Computed values

- Mo$_3$NbC$_2$N$_2$ (space group Pm), under biaxial strain of -2.4% in the (010) plane: BLYP average DOS within approximately ±0.2 eV of the Fermi level 0.324 states/eV per atom, energy relative to the unstrained structure 27.99 meV/atom, average in-plane stress (tensile positive) -16.99 GPa
- As$_2$IrCoO$_6$ (space group P4mm): r²SCAN average DOS within approximately ±0.2 eV of the Fermi level 0.272 states/eV per atom, near-E$_F$ spin polarization -18.01 %, maximum local spin moment 2.432 μB
- TiNbSr$_2$O$_6$ (space group P4/mmm), under biaxial strain of +4.5% in the (001) plane: PBE average DOS within approximately ±0.2 eV of the Fermi level 0.234 states/eV per atom
- Ba$_2$FeTaO$_6$ (barium iron tantalate) (space group P4/mmm), +3% shear, axes [001] and [110]: LAK average DOS within approximately ±0.2 eV of the Fermi level 0.089 states/eV per atom, near-E$_F$ spin polarization -42.61 %, maximum local spin moment 4.100 μB
- In$_3$AgNi (space group P3m1): LDA average DOS within approximately ±0.2 eV of the Fermi level 0.289 states/eV per atom
- AlCu (space group P$\bar{6}$m2), -2.25% [0001] uniaxial strain: r²SCAN average DOS within approximately ±0.2 eV of the Fermi level 0.221 states/eV per atom, average Fermi velocity 8.509 10⁵ m/s, energy relative to the unstrained structure 5.196 meV/atom, stress along the uniaxial loading direction (positive for tension) -5.780 GPa
- FeTa$_2$Zr (space group P4/mmm): LDA average DOS within approximately ±0.2 eV of the Fermi level 0.970 states/eV per atom, average Fermi velocity 3.311 10⁵ m/s, near-E$_F$ spin polarization 3.45 %, maximum local spin moment 0.586 μB
- Pt$_4$GeSi$_3$ (space group Pm), under uniaxial strain of +1% in the [010] direction, other dimensions fixed: PBE average DOS within approximately ±0.2 eV of the Fermi level 0.247 states/eV per atom, energy relative to the unstrained structure 1.166 meV/atom, stress along the uniaxial loading direction (positive for tension) 2.234 GPa
- delta-SnAu: revPBE average DOS within approximately ±0.2 eV of the Fermi level 0.327 states/eV per atom, average Fermi velocity 11.54 10⁵ m/s
- WTaGe2Si2 (space group P4/mmm): r²SCAN average DOS within approximately ±0.2 eV of the Fermi level 0.218 states/eV per atom
- CuNi$_4$Co$_3$ (space group P4mm), +2% [100] uniaxial strain: PBE average DOS within approximately ±0.2 eV of the Fermi level 1.240 states/eV per atom, near-E$_F$ spin polarization -72.73 %, maximum local spin moment 1.739 μB, energy relative to the unstrained structure 3.078 meV/atom, stress along the uniaxial loading direction (positive for tension) 4.417 GPa
- V2O2Se (space group I41md), at 4.5 GPa: LDA average DOS within approximately ±0.2 eV of the Fermi level 0.878 states/eV per atom, near-E$_F$ spin polarization 37.29 %, maximum local spin moment 1.373 μB
- MoW (space group Cmme), under biaxial strain of -2% in the (010) plane: PBE average DOS within approximately ±0.2 eV of the Fermi level 0.555 states/eV per atom, average Fermi velocity 7.184 10⁵ m/s, energy relative to the unstrained structure 19.82 meV/atom, average in-plane stress (tensile positive) -10.47 GPa
- CdSnN2 (space group R3m): MS2 average DOS within approximately ±0.2 eV of the Fermi level 0.157 states/eV per atom, average Fermi velocity 1.917 10⁵ m/s
- B2 ruthenium aluminide, under biaxial strain of -1.2% in the (001) plane: r²SCAN average DOS within approximately ±0.2 eV of the Fermi level 0.738 states/eV per atom, average Fermi velocity 5.877 10⁵ m/s, energy relative to the unstrained structure 4.650 meV/atom, average in-plane stress (tensile positive) -4.477 GPa
- Ag (silver) (space group R$\bar{3}$m), -1.5% [1$\bar{1}$00] uniaxial strain: r²SCAN average DOS within approximately ±0.2 eV of the Fermi level 0.264 states/eV per atom, average Fermi velocity 14.02 10⁵ m/s, stress along the uniaxial loading direction (positive for tension) -1.378 GPa